Simulation summary

crystal; symmetry; method; volume-specific absorption cross-section σ_abs/V of a small sphere in H₂O (400–700 nm) [μm²/μm³]; volume-specific absorption cross-section σ_abs/V of a small sphere in H₂O (700–1350 nm) [μm²/μm³]
Tl; P63/mmc; r2SCAN; 8.4; 2.9
In3La3Pt2Zn; P-62m, No. 189; r2SCAN; 17; 4.1
AlRu2Si; Fm-3m, No. 225; r2SCAN; 10; 17
DyGeSn; Cmcm, No. 63; r2SCAN; 15; 5.6
Ag2LaMg10; Fmmm, No. 69; r2SCAN; 14; 3.3
V3Ru7; Immm; r2SCAN; 5.9; 2.1
Sr6PtAg5; Cmmm; r2SCAN; 30; 14
InMg2Sn2; P4/mbm, No. 127; r2SCAN; 9.2; 2.5
NNb2Zr; P4/nmm, No. 129; r2SCAN; 18; 3.8
Ba2NiPaO6; Fm-3m; r²SCAN+U; 1.9; 19
PrNi2B2C; I4/mmm; r2SCAN; 16; 8.3
Y2Pd3AlSi4; P-4m2; r2SCAN; 15; 7.2
Al2PdSc3; P4/mmm, No. 123; r2SCAN; 18; 4.7
FeSi-type manganese monosilicide; -; r2SCAN; 13; 5.5
Pt6RhZr; P4/mmm, No. 123; r2SCAN; 10; 4.2
Ca5InPd6; Immm, No. 71; r2SCAN; 38; 4.2